DFT results

Q: What does r²SCAN+D3(BJ) give for trigonal HfZrMoS6 in P312 (remark: doubtful: the cell and its end members may not have kept one structure)?
A: The enthalpy of mixing ΔH_mix from the P-31m end members HfZr2S6 and HfMo2S6 is 68.44 meV per atom.